First-principles data

Compound, System, Method, Remark, Reaction energy (from the separated reactants to the adsorbed products) [eV]
bare Ru(0001), "reaction APTES → Si(OEt)2(C3H8N)* + OEt* (APTES = (3-aminopropyl)triethoxysilane), 1.01 nm² cell", optB88-vdW//r2SCAN+rVV10, not checked against measurements, -2.59